Simulation summary

Task: estimate the DFT (r2SCAN) result for ScIr6Al5 (space group Immm).
Answer: absorptive part of the interband relative permittivity at 3 eV 13 and absorptive part of the interband relative permittivity at 5 eV 10